First-principles data

monoclinic CaGe2O5, Au-on-Ge substitution (AuGe) (4-fold site), on 1 of 8 sublattice sites by MS0 → net spin moment of the cell 1 μB, largest spin moment on one atom 0.269 μB
TiTa2NbC4 (space group P4/mmm), (110) surface, 8.8 Å film by r²SCAN → surface energy 1.59 J/m2
tetragonal ordered PdIn0.75Al0.25 (110) surface (space group P4/mmm), 6.6 Å thick film by HSE12 → work function 4.58 eV
monoclinic Sn6In5 (110) surface (space group C2/m), 16.2 Å thick film by GGA-PBEsol → density of states within about 0.2 eV of the Fermi level 0.490 states/eV per atom
orthorhombic ordered Sn0.3Si0.7 (space group Imm2), neutral Sn vacancy (VSn) (site 1 of 3), 30-atom cell, Sn-rich growth conditions by GGA-PBEsol → formation energy 0.08 eV
orthorhombic ordered GaP0.5As0.5 (space group Pmc2_1) by HSE → lattice constant a 3.923 Å, lattice constant b 6.798 Å, lattice constant c 6.465 Å, density 4.727 g/cm³, mean distance to the nearest neighbour 2.386 Å, mean distance from Ga to its 4 nearest neighbours 2.410 Å
NiWSi, (001) thin film, thickness: approx. 10 Å, indexing: ordered cell, substitution: Ti for outermost W by HSEsol → calculated band gap 0.00 eV
monoclinic ordered W0.5Mo0.5S1.5Se0.5 (space group Cm) by HSE06+D3(BJ) → calculated widest gap near the Fermi level 1.354 eV, calculated gap between filled and empty levels 1.354 eV
trigonal Mg6Ba2Ge3 (space group P31m), neutral Ba vacancy (VBa), supercell size: 33 atoms, reference: pure elements by optB86b-vdW (remark: doubtful: it includes the strain energy of another functional's geometry) → formation energy 2.99 eV
monoclinic Ga4Ni2Ca3 (010) surface (space group C2/m), 6.4 Å thick film by LDA → work function 3.13 eV
tetragonal AlAu4Y5 (110) surface (space group P4/mmm), 7.5 Å thick film by r2SCAN+SOC → calculated band gap 0.00 eV
orthorhombic VMoNb2S8 (space group Pmm2), neutral Nb vacancy (Vac_Nb) (site 2 of 2), supercell size: 24 atoms by r²SCAN → density of states within about 0.4 eV of the Fermi level 0.387 states/eV per atom, spin polarisation near the Fermi level 20.26 %, net spin moment of the cell 1.171 μB, largest spin moment on one atom 1.019 μB